Calculated properties

## NaTl2CrF6 in Fm-3m
r2SCAN+U results
dNN(Cr–F): 1.92 angstrom
dNN(Na–F): 2.29 angstrom
dNN(Tl–F): 2.98 angstrom

## monoclinic Na3Mn2TiSe6 in No. 12
DFT (r2SCAN) results
dNN(Ti–Se): 2.56 angstrom
dNN(Mn–Se): 2.61 angstrom
dNN(Na–Se): 2.95 angstrom

## Y4PdAl3 in P4/mmm
DFT (r2SCAN) results
dNN(Y–Pd): 3.04 angstrom
dNN(Y–Al): 3.11 angstrom

## tetragonal HfPd6Ga in No. 123
DFT (r2SCAN) results
dNN(Pd–Ga): 2.75 angstrom
minimum Pd–Pd interatomic distance: 2.75 angstrom
dNN(Hf–Pd): 2.80 angstrom

## BiAuTe2 in R-3m
r2SCAN+rVV10 results
dNN(Au–Te): 2.94 angstrom
dNN(Bi–Te): 3.15 angstrom

## tetragonal LaCu3Si in No. 107
DFT (r2SCAN) results
dNN(Cu–Si): 2.36 angstrom
dNN(La–Cu): 3.14 angstrom

## monoclinic BaPdPuS3 in No. 11
DFT (r2SCAN) results
dNN(Pd–S): 2.41 angstrom
dNN(Pu–S): 2.72 angstrom
dNN(Ba–S): 3.12 angstrom

## HgTlPbAs in P3m1
r2SCAN+rVV10 results
dNN(Pb–As): 2.81 angstrom
dNN(Tl–As): 3.03 angstrom
dNN(Hg–Pb): 3.11 angstrom

## K2PoCl6 in P21/c
r2SCAN+rVV10 results
dNN(Po–Cl): 2.60 angstrom
dNN(K–Cl): 3.14 angstrom

## SrZn3Al4 in P4/mmm
DFT (r2SCAN) results
minimum Zn–Zn interatomic distance: 2.50 angstrom
dNN(Zn–Al): 2.59 angstrom
dNN(Sr–Zn): 3.28 angstrom

## tetragonal BaPdO2 in No. 123
DFT (r2SCAN) results
dNN(Pd–O): 2.05 angstrom
dNN(Ba–O): 2.79 angstrom

## tetragonal SrY2Mg in No. 99
DFT (r2SCAN) results
dNN(Y–Mg): 3.30 angstrom
minimum Y–Y interatomic distance: 3.55 angstrom
dNN(Sr–Mg): 3.61 angstrom

## BiAsN in C2/m
r2SCAN+rVV10 results
minimum N–N interatomic distance: 1.10 angstrom
dNN(Bi–As): 2.73 angstrom

## monoclinic Ag7PbF12 in No. 8
DFT (r2SCAN) results
dNN(Ag–F): 2.11 angstrom
dNN(Pb–F): 2.38 angstrom

## cubic TiPtCuGa in No. 216
DFT (r2SCAN) results
dNN(Cu–Ga): 2.65 angstrom
dNN(Ti–Pt): 2.65 angstrom

## tetragonal Ir2TaAl in No. 123
DFT (r2SCAN) results
dNN(Ir–Al): 2.59 angstrom
dNN(Ir–Ta): 2.80 angstrom